{"formula": "α-aluminum oxide", "sg": "R-3c, no. 167", "case": "P at the Al position, spin state with total moment 0 μB for defect charge 0 and 1 μB for defect charge -1", "xc": "DFT-r2SCAN", "mass-weighted displacement ΔQ between charge states 0 and -1 [amu^½ Å]": 3.41, "maximum atomic displacement between charge states 0 and -1 [Å]": 0.34}
{"formula": "diamond-cubic germanium", "sg": "Fd-3m, no. 227", "case": "Se on a lattice site, spin state with total moment 0 μB for defect charge +2 and 1 μB for defect charge +1", "xc": "DFT-HSE06", "mass-weighted displacement ΔQ between charge states +2 and +1 [amu^½ Å]": 0.71, "maximum atomic displacement between charge states +2 and +1 [Å]": 0.02}
{"formula": "HfO2", "sg": "Pca21", "case": "F on O's site, on the O site with 3 Hf neighbours at a mean 2.10 Å, net spin 0 μB at charge +1 and 1 μB at charge 0", "xc": "DFT-r2SCAN", "remark": "one charge is never the lowest (negative U)", "mass-weighted displacement ΔQ between charge states +1 and 0 [amu^½ Å]": 2.65, "maximum atomic displacement between charge states +1 and 0 [Å]": 0.22}
{"formula": "alpha-quartz silica", "sg": "P3₂21, no. 154", "case": "P–vacancy defect pair (P_Si–V_O), total magnetic moment 1 μB for q = 0 and 0 μB for q = -1, metastable configuration at q = -1", "xc": "HISS", "mass-weighted displacement ΔQ between charge states 0 and -1 [amu^½ Å]": 3.24, "maximum atomic displacement between charge states 0 and -1 [Å]": 0.38}
{"formula": "diamond (carbon)", "case": "Ru on a lattice site, spin state with total moment 0 μB for defect charge 0 and 1 μB for defect charge -1", "xc": "DFT-HSE06", "mass-weighted displacement ΔQ between charge states 0 and -1 [amu^½ Å]": 1.59, "maximum atomic displacement between charge states 0 and -1 [Å]": 0.15}
{"formula": "β-Si3N4", "sg": "P63/m", "case": "Sn on Si's site, net spin 0 μB at charge 0 and 1 μB at charge -1", "xc": "HISS", "remark": "one charge is never the lowest (negative U)", "mass-weighted displacement ΔQ between charge states 0 and -1 [amu^½ Å]": 4.45, "maximum atomic displacement between charge states 0 and -1 [Å]": 0.34}
{"formula": "4H-silicon carbide", "case": "Au at the Si position, Si(h) site, total magnetization 3 μ_B (q = 0) and 2 μ_B (q = -1)", "xc": "HISS", "mass-weighted displacement ΔQ between charge states 0 and -1 [amu^½ Å]": 1.10, "maximum atomic displacement between charge states 0 and -1 [Å]": 0.06}
{"formula": "diamond cubic silicon", "case": "Ge–vacancy defect pair (Ge_Si–V_Si), spin state with total moment 0 μB for defect charge +2 and 1 μB for defect charge +1", "xc": "DFT-r2SCAN", "remark": "one charge would lose its carrier to a band", "mass-weighted displacement ΔQ between charge states +2 and +1 [amu^½ Å]": 1.92, "maximum atomic displacement between charge states +2 and +1 [Å]": 0.16}
{"formula": "InGaZnO4", "sg": "P2/m", "case": "vacancy of O next to a vacancy of Zn, with its cations ordered, on the O site with 2 Ga + 2 Zn neighbours at a mean 1.99 Å, net spin 1 μB at charge +1 and 0 μB at charge 0", "xc": "DFT-HSE06", "remark": "one charge is never the lowest (negative U)", "mass-weighted displacement ΔQ between charge states +1 and 0 [amu^½ Å]": 2.59, "maximum atomic displacement between charge states +1 and 0 [Å]": 0.11}
{"formula": "wurtzite gallium nitride", "case": "Sn–vacancy defect pair (Sn_Ga–V_Ga), spin state with total moment 2 μB for defect charge 0 and 1 μB for defect charge -1", "xc": "DFT-r2SCAN", "mass-weighted displacement ΔQ between charge states 0 and -1 [amu^½ Å]": 1.45, "maximum atomic displacement between charge states 0 and -1 [Å]": 0.09}
{"formula": "zinc-blende gallium arsenide", "sg": "F-43m, no. 216", "case": "As vacancy, spin state with total moment 0 μB for defect charge +1 and 1 μB for defect charge 0", "xc": "DFT-r2SCAN", "remark": "one charge is never the lowest (negative U)", "mass-weighted displacement ΔQ between charge states +1 and 0 [amu^½ Å]": 5.45, "maximum atomic displacement between charge states +1 and 0 [Å]": 0.59}
{"formula": "interstitial H near the interface of SiO2 on Si0.5Ge0.5(001) strained to Si", "case": "2.1 Å into the Si0.5Ge0.5 from interface 1, bonded to 2 Si at charge +1, bonded to 1 Si at charge -1", "xc": "DFT-HSE06", "remark": "one site in one model; its depth differs with its charge; this method missed its lab check; includes rebonding", "mass-weighted displacement ΔQ between charge states +1 and -1 [amu^½ Å]": 16.4}
{"formula": "sinoite (disilicon dinitride oxide)", "case": "N vacancy, spin state with total moment 0 μB for defect charge +3 and 1 μB for defect charge +2", "xc": "DFT-r2SCAN", "remark": "the same atoms are lower as another defect; one charge is never the lowest (negative U)", "mass-weighted displacement ΔQ between charge states +3 and +2 [amu^½ Å]": 5.85, "maximum atomic displacement between charge states +3 and +2 [Å]": 0.83}
{"formula": "HfZrO4", "sg": "Pc", "case": "Co on Hf's site, net spin 2 μB at charge +1 and 3 μB at charge 0, in a metastable form at charge 0", "xc": "DFT-HSE06", "remark": "the same atoms are lower as another defect", "mass-weighted displacement ΔQ between charge states +1 and 0 [amu^½ Å]": 3.46, "maximum atomic displacement between charge states +1 and 0 [Å]": 0.32}
{"formula": "monoclinic zirconium dioxide", "case": "Ru at the Zr position, spin state with total moment 1 μB for defect charge -1 and 0 μB for defect charge -2", "xc": "DFT-HSE06", "mass-weighted displacement ΔQ between charge states -1 and -2 [amu^½ Å]": 1.92, "maximum atomic displacement between charge states -1 and -2 [Å]": 0.15}
{"formula": "interstitial hydrogen near the interface of SiO₂ with Si₀.₇₅Ge₀.₂₅(001) pseudomorphically strained to Si", "case": "1.9 Å from interface 2 in a-SiO₂, bonded to 1 O for q = +1 and to 1 Si for q = -1", "xc": "DFT-HSE06", "remark": "one site in one model; a lower state of another sort isn't counted; its depth differs with its charge; this method missed its lab check; includes rebonding", "mass-weighted displacement ΔQ between charge states +1 and -1 [amu^½ Å]": 6.7}
{"formula": "β-gallium(III) oxide", "case": "vacancy–H defect pair (V_O–Hᵢ), O site with 4 Ga ligands, mean bond length 2.01 Å, net spin moment 0 μB when the charge is +3 and 1 μB when it is +2, metastable geometry at charge +2", "xc": "DFT-HSE06", "remark": "one charge is never the lowest (negative U); the pair isn't bound at some charges", "mass-weighted displacement ΔQ between charge states +3 and +2 [amu^½ Å]": 3.33, "maximum atomic displacement between charge states +3 and +2 [Å]": 0.39}
{"formula": "interstitial-type H defect near the boundary of non-crystalline SiO₂ on non-crystalline InGaZnO₄", "case": "0.6 Å from interface 2 in a-SiO₂, bonded to 1 O for q = +1 and to 1 In + 1 Zn for q = -1", "xc": "DFT-HSE06", "remark": "one site in one model; one charge is only metastable; includes a wider rearrangement of the stack; its depth differs with its charge; this method missed its lab check; includes rebonding", "mass-weighted displacement ΔQ between charge states +1 and -1 [amu^½ Å]": 21.5}
{"formula": "V_N near the Si₃N₄/Al₀.₂₅Ga₀.₇₅N interface on the polar faces of Al₀.₂₅Ga₀.₇₅N", "case": "2.3 Å inside the a-Si₃N₄ layer, measured from interface 2 with the N-face (000-1) of Al₀.₂₅Ga₀.₇₅N, site bonded to 3 Si atoms", "xc": "DFT-HSE06", "remark": "one site in one model; one charge is only metastable; the defect moves or rebonds away from this site; not converged with the cell's size; this method missed its lab check; includes rebonding", "mass-weighted displacement ΔQ between charge states -1 and -3 [amu^½ Å]": 10.9}
{"formula": "zinc-blende Si₀.₅Ge₀.₅", "case": "Ge vacancy, ordered alloy, total magnetic moment 0 μB for q = 0 and 1 μB for q = -1", "xc": "DFT-r2SCAN", "remark": "the same atoms are lower as another defect; the spin is unsure", "mass-weighted displacement ΔQ between charge states 0 and -1 [amu^½ Å]": 3.25, "maximum atomic displacement between charge states 0 and -1 [Å]": 0.19}